Calculated properties

Crystal; Symmetry; Functional; Remark; Computed gap between filled and empty bands at the mesh's k-points, which can be wider than the band gap (0 if under 0.1 eV) [eV]
BiNi6PO12; F-43m; PBE+U; -; 0.00
SmCoGa4; Cmcm; DFT-PBE; 4f levels left out; 0.00